Simulation summary

At the PBEsol ΔSCF on r2SCAN+rVV10 geometries level, a surface O atom (bonded to Si, and to Si of the adsorbate; accepting an H bond from O; 1.1 Å below the adsorbate-free surface's top heavy atom) beside reacted SiCl2 (inserted into a surface Si-O bond) on amorphous SiO2 with 4.1 OH per nm² (coverage 0.69 per nm²) (remark: its lab check passed, but had no case like this; one small patch, and a learned potential made the glass; the surface is metastable, as it has a lower form; other products may be lower) shows an EB(O 1s) (adsorbate-free surface E_vac = 0, calibrated to one experimental line) of 538.32 eV and an O 1s binding energy shift relative to the substrate peak of 0.16 eV.
According to r2SCAN ΔSCF on r2SCAN+rVV10 geometries, a surface O atom (bonded to 2 Al, and to Al of the adsorbate; accepting an H bond from O; level with the adsorbate-free surface's top heavy atom) beside the adsorbed product of the step O-AlMe2* + O3 → O-AlMe(CH2-OOOH)* (earlier: AlMe3 monomer binds at O-H and loses Me as CH4) on hydroxylated α-Al2O3(0001) surface with 15.3 bridging OH groups per nm² (coverage 0.73 per nm²) (remark: its lab check passed, but had no case like this; the product may have lower forms) has an EB(O 1s) (adsorbate-free surface E_vac = 0, calibrated to one experimental line) of 533.92 eV, an O 1s binding energy shift relative to the substrate peak of -0.32 eV, an initial-state contribution to the O 1s core-level shift relative to the substrate peak of -0.61 eV and a relaxation contribution to the O 1s chemical shift with respect to the substrate peak of 0.29 eV.